Computed values

Calculations on near-interfacial oxygen vacancy in the GeO2/Ge(001) system (at a depth of 0.1 Å in amorphous GeO2 from interface 2, 2-fold coordinated by Ge) with HSE06 hybrid DFT (remark: one site in one model; a metastable level; this method missed its lab check) yield a vertical CTL (-2 → -1) referenced to the Ge VBM of 0.10 eV, a reorganization energy in the final charge state, q = -2 → -1 of 0.54 eV and a configuration-coordinate difference ΔQ between the -1 and -2 charge states of 3.9 amu^½ Å.